Calculated properties

Hf2SC MAX phase (space group P63/mmc)
functional: LDA
remark: doubtful: it includes the strain energy of another functional's geometry
formation energy per atom: -1.6 eV/atom

Hg3BeS4 (space group P-43m, No. 215), under biaxial strain of +1.2% in the (001) plane
functional: PBEsol
conduction-band effective mass: 0.08 m_e

antimony pentachloride (space group P6_3/mmc, No. 194)
functional: MS0
remark: doubtful: it includes the strain energy of another functional's geometry
formation energy per atom: -0.7 eV/atom

GaAlCo4Nb2 (space group P4/mmm, No. 123), P4/mmm atomic arrangement with 100% mixed pairs
functional: r2SCAN
atomic volume: 13 Å^3/atom